Calculated properties

crystal	space group	system	method	remark	result
4H-SiC	P63mc	Cl on C's site next to interstitial O, 4H polytype, charge -1, Cs symmetry	HSE06 at r2SCAN's lattice	further local modes may be missing	mean distance from O to 2 Si neighbours (for the defect's O) 1.693 Å
diamond cubic Si	Fd-3m	Ge on Si's site next to interstitial O, charge 0, C1 but nearly Cs symmetry	PBEsol at r2SCAN's lattice	-	mean distance from O to 2 Si neighbours (for the defect's O, 64-site cell, one k-point) 1.635 Å
β-silicon nitride	-	nearest-neighbor O_i–O_i pair, C1 geometry, q = -2	HSE06 at r2SCAN's lattice	the defect has a further local mode, which wasn't calculated	mean distance from O to 2 Si neighbours (for the defect's O with the longer distance to its nearest Si) 1.665 Å; bond length O-Si (the shortest at the defect) 1.604 Å; bond length N-N (at the defect) 1.431 Å